Within r²SCAN, CsOSc2SeTe (P4mm) is found to have a mean atomic volume of 26.1 Å3/atom.